DFT results

rev-vdW-DF2 predicts that volume diffusion of chlorine in iridium (remark: the same calculation in r2SCAN missed its lab check) has a diffusion barrier of the Cl_IrV_Ir pair of 3.08 eV.